Task: estimate the transition-state theory on rev-vdW-DF2//r2SCAN+rVV10 result for MoO2Br2 adsorbed on clean Ru(0001) (1.01 nm² surface unit cell, gas-phase pressure of 10 Pa) (remark: this method missed its lab check on desorption; the adsorbed molecule has a nearly broken bond).
Answer: log10 θ_eq of the intact molecule at 250 °C, neglecting reactions 0.0

Task: estimate the transition-state theory on r2SCAN+rVV10 result for MoCl5 adsorbed on a full inhibitor layer of aniline (bound by aniline → C6H6N* + ½ H2; 2.0 per nm²) on bare Co(0001) (1.47 nm² cell, gas at 10 Pa) (remark: not checked against measurements; the inhibitors move aside, over an unknown barrier; with estimated vibrations).
Answer: log10 θ_eq of the intact molecule at 400 °C, neglecting reactions 0.0

Task: estimate the transition-state theory on optB88-vdW//r2SCAN+rVV10 result for MoOF4 adsorbed on a full inhibitor layer of butanethiol (bound by BuSH → C4H9S* + ½ H2; 5.9 per nm²) on bare Mo(110) (1.54 nm² cell, gas at 10 Pa) (remark: not checked against measurements; it binds more strongly between the inhibitors; rates may be too high at low temperature; the adsorbed precursor is ionized, so this holds only at about one per cell; with estimated vibrations).
Answer: log10 θ_eq of the intact molecule at 400 °C, neglecting reactions -3.9

Q: What does transition-state theory on ωB97M-V//r2SCAN+rVV10 give for tricarbonyl(trimethylenemethane)ruthenium adsorbed on a full inhibitor layer of (dimethylamino)trimethylsilane (bound by SiMe3(NMe2) + H* → SiC3H9* + C2H7N; 0.7 per nm²) on SiOCH model surface of methylated a-SiO2 (2.8 Si-CH3/nm², 1.4 OH/nm²) (1.45 nm² surface unit cell, gas-phase pressure of 10 Pa) (remark: not checked against measurements; one patch of a glass that a learned potential made; the slab may have a lower form; with estimated vibrations)?
A: The log10 θ_eq of the intact molecule at 250 °C, neglecting reactions is -8.9.

Task: estimate the transition-state theory on HSE06-D3(BJ)//r2SCAN+rVV10 result for PH3 adsorbed on pristine Ge(100) with tilted dimers in a p(2×2) arrangement (1.28 nm² surface unit cell, gas-phase pressure of 10 Pa) (remark: not checked against measurements).
Answer: log10 θ_eq of the intact molecule at 250 °C, neglecting reactions -1.0

Q: What does transition-state theory on r2SCAN+rVV10 give for Hf(NO3)4 adsorbed on a full inhibitor layer of acetylacetone (enol) (bound by Hacac + NH2* → C5H7O2* + NH3; 3.4 per nm²), less one molecule per cell, on amorphous Si3N4 with 4.3 NH2 and 4.3 NH per nm² (1.16 nm² cell, gas at 10 Pa) (remark: not checked against measurements; one patch of a glass that a learned potential made; the slab has a lower form; with estimated vibrations)?
A: The log10 θ_eq of the intact molecule at 250 °C, neglecting reactions is -0.7.

Q: What does transition-state theory on rev-vdW-DF2//r2SCAN+rVV10 give for H2 adsorbed on a full inhibitor layer of pivalic acid (bound by tBuCOOH → C5H9O2* + ½ H2; 3.4 per nm²) on clean Cu(111) (1.48 nm² surface unit cell, gas-phase pressure of 10 Pa) (remark: r2SCAN+rVV10 missed its lab check on layers' densities and losses)?
A: The log10 θ_eq of the intact molecule at 250 °C, neglecting reactions is -8.8.

Task: estimate the transition-state theory on rev-vdW-DF2//r2SCAN+rVV10 result for bis(tert-butylimido)bis(dimethylamido)molybdenum adsorbed on bare TiN(100) (1.78 nm² cell, gas at 10 Pa) (remark: not checked against measurements).
Answer: log10 θ_eq of the intact molecule at 250 °C, neglecting reactions 0.0

Q: What does transition-state theory on r2SCAN+rVV10 give for bis(dimethylamino)dimethylsilane adsorbed on a-WO3 with 4.1 OH/nm² (W native oxide model) (1.46 nm² surface unit cell, gas-phase pressure of 10 Pa) (remark: not checked against measurements; one patch of a glass that a learned potential made)?
A: The log10 θ_eq of the intact molecule at 250 °C, neglecting reactions is -6.3.

Q: What does transition-state theory on rev-vdW-DF2//r2SCAN+rVV10 give for dichlorobis(cyclopentadienyl)hafnium adsorbed on a-MoO3 with 4.1 OH/nm² (Mo native oxide model) (1.46 nm² surface unit cell, gas-phase pressure of 10 Pa) (remark: not checked against measurements; one patch of a glass that a learned potential made)?
A: The log10 θ_eq of the intact molecule at 250 °C, neglecting reactions is -6.9.

Q: What does transition-state theory on HSE06-D3(BJ)//r2SCAN+rVV10 give for MoCl5 adsorbed on AlN(0001), with NH2 on three in four of the top Al atoms and NH3 on the rest (1.00 nm² cell, gas at 10 Pa) (remark: not checked against measurements; includes a surface proton's move; the polar slab has an unscreened field)?
A: The log10 θ_eq of the intact molecule at 250 °C, neglecting reactions is -0.2.

Task: estimate the transition-state theory on rev-vdW-DF2//r2SCAN+rVV10 result for Mo(CO)6 adsorbed on a full inhibitor layer of butyltrihydroxysilane (bound by Si(nBu)(OH)3 + OH* → SiC4H11O3* + H2O; 3.6 per nm²), less one molecule per cell, on amorphous Al2O3 with 7.2 OH/nm² (1.11 nm² surface unit cell, gas-phase pressure of 10 Pa) (remark: not checked against measurements; one patch of a glass that a learned potential made; the reference layer relaxed to a lower form; the slab has a lower form; with estimated vibrations).
Answer: log10 θ_eq of the intact molecule at 250 °C, neglecting reactions -7.7